gas-phase reaction Te(NEt2)2 + NH3 → Te(NH2)(NEt2) + HNEt2; PBE0-D3(BJ) (remark: not checked against measurements; the barrier from the reactants' complex may be much higher); activation enthalpy at 298 K (one step, from separated reactants): 59.8 kJ/mol; activation entropy at 298 K and 1 bar (one step, from separated reactants): -155 J/(mol K)
gas-phase reaction SiH2(CH3)2 → Si(CH3)2 + H2; RPBE//PBE0-D3(BJ) (remark: the same calculation in ωB97M-V missed its lab check on main-group barriers); activation enthalpy at 298 K (one step): 244.5 kJ/mol
gas-phase reaction W(O)HCl3 → WOCl2 + HCl; PBE0-D3(BJ) (remark: not checked against measurements; the products need a change of spin); activation enthalpy at 298 K (one step): 185.4 kJ/mol; activation entropy at 298 K and 1 bar (one step): 27 J/(mol K)
gas-phase protolysis Mo(N(CH3)2)4 + CH3OH → Mo(N(CH3)2)3(CH3O) + HN(CH3)2; ωB97M-V//ωB97X-D3(BJ) (remark: this method missed its lab check on activation energies); activation enthalpy at 298 K (from separated reactants, singlet path): 7.7 kJ/mol